DFT results

pyrochlore yttrium hafnate, V_O
functional: r²SCAN, against HSE06's band edges
oxygen vacancy donor level below the conduction band minimum: 1.14 eV
deepest defect transition level, from the nearer of the VBM and CBM: 1.30 eV

Zn3BeO4 (I-42m), O vacancy
functional: r²SCAN, against HSE06's band edges
oxygen vacancy donor level below the conduction band minimum: 1.60 eV
deepest defect transition level, from the nearer of the VBM and CBM: 1.60 eV

Zr₅Y₂O₁₃ (P1), V_O
functional: r²SCAN, against HSE06's band edges
oxygen vacancy donor level below the conduction band minimum: 0.97 eV
deepest defect transition level, from the nearer of the VBM and CBM: 0.97 eV

Zr₃GeO₈ (P-43m), V_O
functional: r²SCAN, against HSE06's band edges
oxygen vacancy donor level below the conduction band minimum: 1.59 eV
deepest defect transition level, from the nearer of the VBM and CBM: 2.20 eV

Zr₂CaBaO₆ (Pmn2₁), V_O
functional: r²SCAN, against HSE06's band edges
oxygen vacancy donor level below the conduction band minimum: 0.78 eV
deepest defect transition level, from the nearer of the VBM and CBM: 1.65 eV

ZrHf₃O₈ (P-1), V_O
functional: r²SCAN, against HSE06's band edges
oxygen vacancy donor level below the conduction band minimum: 1.46 eV
deepest defect transition level, from the nearer of the VBM and CBM: 2.04 eV